Computed values

A surface W atom (bonded to O and 10 W, and to S of the adsorbate; 1.1 Å below the adsorbate-free surface's top heavy atom) beside the adsorbed product of the step H2S → SH* + H* (H2S dissociates at a bond to H) on W(110) with half a monolayer of O adsorbed at three-fold hollows in a (2×1) pattern (surface coverage 0.88 nm⁻²) was studied in RPBE ΔSCF on r²SCAN+rVV10 geometries (remark: its lab check passed, but had no case like this; the product may have lower forms), where its W 4f7/2 binding energy (referenced to the Fermi level, calibrated to one measured line) equals 31.55 eV and its E_B(W 4f7/2) − E_B(substrate W 4f7/2) equals 0.16 eV.

Within r²SCAN ΔSCF on r²SCAN+rVV10 geometries, a W atom (in F4H3N2W; bonded to 4 F and 2 N, and to O of the surface) of the adsorbed product of the step O-WF5* + N2H4 → O-WF4(NHNH2)* + HF (earlier: WF6 binds at O-H and loses F as HF) on OH-terminated α-cristobalite SiO2(101) bearing 4.9 single Si–OH groups per square nanometer (surface coverage 0.61 nm⁻²) (remark: its lab check passed, but had no case like this; its calibration, in a metal, may not carry over; the product may have lower forms; less sure, as electrons probably drifted into a level that the hole pulls down; functionals disagree widely; less sure for a transition metal in a compound) is found to have a binding energy E_b of the tungsten 4f7/2 level with respect to the vacuum level of the surface without adsorbates (calibrated to one measured line) of 42.52 eV.